First-principles data

With rev-vdW-DF2//r2SCAN+rVV10, we obtain for the reaction O-Sb(OEt)2* + H2O → O-Sb(OH)(OEt)* + EtOH (co-reactant's ligand exchange; following O-H* + Sb(OEt)3 → O-Sb(OEt)2* + EtOH; the grafted Sb is bonded to one O of the surface) on hydroxylated (101) surface of α-cristobalite SiO2, 4.9 OH nm⁻², all single silanols (1.63 nm² cell) (remark: r2SCAN+rVV10 missed its lab check on barriers) an activation barrier (from the adsorbed state) of 0.87 eV, a transition-state energy (relative to the separated reactants) of 0.13 eV, a reverse barrier (from the adsorbed products) of 0.03 eV and an overall barrier (largest rise from any state to a later one, desorption included) of 0.99 eV.